Computed values

## the aqueous oxidation of the Si-Ge bond of SiH3-GeH3 (a cluster model of SiGe) by H2O2 with HF, 3 further explicit waters, etchant at 1 mol/L, its parts already together, multistep oxidation
ωB97M-V/C-PCM//B3LYP-D4 results
remark: this method missed its lab check; in ωB97M-V/SMD it lies below a neighboring minimum, so is no barrier from that side
Gibbs energy of the first transition state relative to the separated reactants (Si-O forms and 4 H transfers, 25 °C): 109.5 kJ/mol

## baddeleyite (zirconia), vacancy–Si complex (V_O–Si_Zr), charge +1, spin 1/2, on the O site with 3 Zr at a mean 2.09 Å, about C1 symmetry, nucleus: O with 1 Si at 1.68 Å and 2 Zr at 2.20 to 2.24 Å, 3.78 Å from the atom with the most spin
PBEsol on HSE06 geometries results
remark: this charge is never the stable one
isotropic ¹⁷O hyperfine coupling a: -5.23 MHz
axial ¹⁷O hyperfine coupling b (A∥ = a + 2b): -1.30 MHz
quadrupole coupling eQVzz/h of ¹⁷O: -3.96 MHz
net spin on the atom (in its Voronoi cell): 0.019 electrons

## In at the Σ17 (530)[001] symmetric tilt boundary in bcc Mo, A = 0.87 nm² per solute
DFT (PBEsol) results
remark: only its sign in r2SCAN was checked against measurements
Rice-Wang change in the work of separation per solute atom (negative if embrittling) (solute at its most stable site on either fracture surface): -2.05 eV

## Cu (fcc) sigma-7 (321)[1̄11] symmetric tilt grain boundary with Ni solute, A = 0.96 nm² per solute
DFT (PBEsol) results
remark: the same calculation in r2SCAN missed its lab check
segregation energy from a substitutional site in bulk Cu (negative if bound) (most stable site): 0.01 eV

## CH₃CH₂OH(ads) → CH₃CH₂O(ads) + H(ads) on Ru(0001) with 1.3 nm⁻² of preadsorbed hexafluoroacetylacetonate, 1.59 nm² cell, hfac: hexafluoroacetylacetonate
r2SCAN+rVV10//rev-vdW-DF2 results
remark: the same calculation in rev-vdW-DF2 missed its lab check on clean surfaces' barriers; the barrier may be too high, as the path starts above the reactants' lowest state; any barrier to entering the layer is left out
energy of the transition state relative to the gas-phase reactant: -0.26 eV

## HfZrO4 [Pc], Sc on Hf's site next to a vacancy of O, on the O site with 2 Hf + 2 Zr neighbours at a mean 2.19 Å, net spin 1 μB at charge 0 and 0 μB at charge -1, in a metastable form at charge 0
HISS results
remark: such values missed their lab check
relaxation energy (charge 0, from the geometry of charge -1): 1.01 eV
Huang Rhys factor (charge 0, from the geometry of charge -1): 26
effective phonon energy (charge 0, along the 0/-1 configuration coordinate): 32 meV
relaxation energy (charge -1, from the geometry of charge 0): 0.97 eV
Huang Rhys factor (charge -1, from the geometry of charge 0): 25
effective phonon energy (charge -1, along the 0/-1 configuration coordinate): 32 meV

## clean AlN(101̄0) surface, Si atom (in C6H16NSi; bonded to 2 H and N, and to N of the surface) of reacted SiH3(NiPr2) (split into C6H16NSi (on Al and N) and H (on Al)), surface coverage 1.08 nm⁻²
r2SCAN ΔSCF on r2SCAN+rVV10 geometries results
remark: its lab check passed, but had no case like this; other products may be lower
core-level Si 2p3/2 binding energy (from the vacuum level of the adsorbate-free surface, calibrated to one measured line): 106.47 eV

## bare rutile TiO2(110), ordered monolayer of the carboxylic acid C7H5F9O2 (R-COOH → RCOO* + H*, R = 1H,1H,2H,2H-perfluorohexyl, H* on a surface anion)
optB88-vdW on rev-vdW-DF2 geometries results
remark: not checked against measurements; sensitive to the slab's thickness; a small difference, which magnifies errors
reaction energy per added molecule (on going from 2.09 to 2.61 per nm², negative if favourable): -2.5 eV

## rhodium aluminide (RhAl) [Pm3̄m], free-standing 1.8 nm thick (111) film, 21 atomic planes, both outermost planes Al, [101̄] transport at 300 K, from projections onto atom-centered spheres
r2SCAN meta-GGA results
share of the ballistic conductance (layer 11 from the top, Al): 0.5 %

## gas-phase dissociation WHEt5⁺ (rearranged) → WHEt4 + C2H5⁺
ωB97M-V//ωB97X-D3(BJ) results
remark: not checked against measurements
dissociation energy at 0 K: 3.97 eV

## amorphous indium-gallium oxide (2:1 In:Ga), O atom (bonded to 4 In at 2.08 to 2.25 Å), quenched, defect-free, sample ID 4
HSE06 on r2SCAN geometries results
remark: such values missed their lab check; a learned potential made the glass
quadrupole coupling C_Q of ¹⁷O: -1.54 MHz

## 3C-silicon carbide [F4̄3m], interstitial Si, net magnetization 1 μB (q = +3), 2 μB (q = +2)
r2SCAN meta-GGA results
remark: the spin is unsure; depends on the cell's size; from an extrapolated curve; such barriers missed their lab check, and real ones can be far lower
classical capture barrier from the configuration-coordinate curves (electron capture at charge +3): 0.29 eV
classical capture barrier from the configuration-coordinate curves (hole capture at charge +2): 2.41 eV